Calculated properties

Within vdW-DF2, SrSn₂ [P3̄m1] (remark: without LO-TO splitting) is found to have a top zone-centre optical mode of 135 cm^-1.

Sc₂GaP [Cmcm] (+1% biaxial strain in (001), no Poisson relaxation) was studied in DFT-PBEsol (remark: without LO-TO splitting), where its top zone-centre optical mode equals 363 cm^-1.

MgY3N [Pmmm] was studied in PET-OMat-S (machine-learned potential) (remark: without LO-TO splitting), where its top zone-centre optical mode equals 365 cm^-1.

Within DFT-PBEsol, Ru₂Ga₃ [I4/mmm] (uniaxial strain ε = +1.5% along [100]) (remark: without LO-TO splitting) is found to have a top zone-centre optical mode of 239 cm^-1.

Within PET-OMAD-S+D3(BJ) (machine-learned potential), MgHg2Zn3Te6 [P3m1] (-1.2% uniaxial strain along [0001]) (remark: without LO-TO splitting) is found to have a top zone-centre optical mode of 290 cm^-1.

TiAl3-type TaPd₃ (uniaxial strain ε = +3.6% along [100]) was studied in DFT-HSE06 (remark: without LO-TO splitting), where its top zone-centre optical mode equals 212 cm^-1.

KYS2 [R3m] was studied in DFT-PBEsol (remark: without LO-TO splitting), where its top zone-centre optical mode equals 271 cm^-1.

CaInCrF₆ [P312] (using the CaInVF₆ cell parameters) was studied in DFT-PBEsol (remark: without LO-TO splitting), where its top zone-centre optical mode equals 492 cm^-1.

Within DFT-r2SCAN, Sc₃AlN₄ [Pm3̄m] (under 2 GPa pressure) (remark: without LO-TO splitting) is found to have a top zone-centre optical mode of 585 cm^-1.

Zn5AuCu2 [I4/mmm] was studied in MACE-MPA-0 (machine-learned potential) (remark: without LO-TO splitting), where its top zone-centre optical mode equals 197 cm^-1.

Pb₂HgZn₃Te₆ [P3m1] was studied in DFT-PBEsol (remark: without LO-TO splitting), where its top zone-centre optical mode equals 177 cm^-1.

Within DFT-r2SCAN, ZnTiF₆ [Fm3̄m] (-1.5% isotropic strain within the (001) plane) (remark: without LO-TO splitting) is found to have a top zone-centre optical mode of 708 cm^-1.

Ga₂CO [P4̄m2] was studied in DFT-PBEsol (remark: without LO-TO splitting), where its top zone-centre optical mode equals 720 cm^-1.

stannite CuZn₂InS₄ [I4̄2m] (+2.4% [110] uniaxial strain, lateral dimensions fixed) was studied in DFT-HSE06 (remark: without LO-TO splitting), where its top zone-centre optical mode equals 326 cm^-1.

Ti2Rh [I4/mmm] was studied in DFT-r2SCAN (remark: without LO-TO splitting), where its top zone-centre optical mode equals 353 cm^-1.

Within r²SCAN+D3(BJ), CuSnS₃ [R3̄] (uniaxial strain ε = -2.25% along [0001]) (remark: without LO-TO splitting) is found to have a top zone-centre optical mode of 351 cm^-1.